crystal, method, remark, n (λ = 1550 nm)
amorphous Si45Se33Ge22, r2SCAN with HSE06's shift, a learned potential made the glass, 3.337
amorphous Se61Sb30Ge9, r2SCAN with HSE06's shift, a learned potential made the glass, 3.093
amorphous Se54S31Ge8P7, r2SCAN with HSE06's shift, a learned potential made the glass, 2.396
amorphous Te62Ge28Se10, r2SCAN with HSE06's shift, a learned potential made the glass, 4.145
amorphous Te46Ge35Se19, r2SCAN with HSE06's shift, a learned potential made the glass, 3.853
amorphous Se68Te27As5, r2SCAN with HSE06's shift, a learned potential made the glass, 3.536
amorphous Te54Se27Ge19, r2SCAN with HSE06's shift, a learned potential made the glass, 3.611
amorphous Si20S46Te34, r2SCAN with HSE06's shift, a learned potential made the glass, 2.740
amorphous Sb48Te27Se15Ge10, r2SCAN with HSE06's shift, a learned potential made the glass, 5.014
amorphous Se30Ge29Sb24As17, r2SCAN with HSE06's shift, a learned potential made the glass, 4.272
amorphous Te51Ge34Si8Se7, r2SCAN with HSE06's shift, a learned potential made the glass, 3.983
amorphous Ge43As20Te19Se18, r2SCAN with HSE06's shift, a learned potential made the glass, 4.185
amorphous Ge22Ga12Sb12Se54, r2SCAN with HSE06's shift, a learned potential made the glass, 3.165
amorphous Ge44Sb25Se31, r2SCAN with HSE06's shift, a learned potential made the glass, 4.475
amorphous Te44Ge43S8Sb5, r2SCAN with HSE06's shift, a learned potential made the glass, 4.619
amorphous Si15Se53S32, r2SCAN with HSE06's shift, a learned potential made the glass, 2.213